Simulation summary

## cubic NaCl(100) on top of tetragonal K₂PdCl₄(111)
r2SCAN+rVV10 results
work of separation: 0.183 J/m²
shortest distance across: 2.62 Å
interface dipole: -0.274 eV

## fcc Cu(111) on top of cubic CuI(111)B, fit 3
r2SCAN+rVV10 results
remark: this method failed a lab check: work of separation
work of separation: 1.02 J/m²

## cubic SrTiO₃(100) on top of cubic CuI(100)
r2SCAN+rVV10 results
work of separation: 0.654 J/m²
shortest distance across: 1.89 Å
interface dipole: -2.79 eV

## cubic HfC(100) on top of tetragonal ZrSiS(001), fit 2
r2SCAN+rVV10 results
work of separation: 0.584 J/m²
shortest distance across: 2.85 Å
contact potential: -0.575 eV